Q: What does DFT (r2SCAN) give for Sr2Rh9B6 (strontium rhodium boride) (P6/mmm)?
A: The enthalpy of formation is -0.6 eV/atom.

Q: What does DFT (r2SCAN) give for V7P4 (vanadium phosphide) (C2/m)?
A: The worst-axis ρ0λ is 21.5 ×10⁻¹⁶ Ω m².